Ba2MgSeO6 (space group Fm-3m), +2.4% biaxial strain in the (001) plane | HSE06 hybrid DFT | calculated bandgap 2.4 eV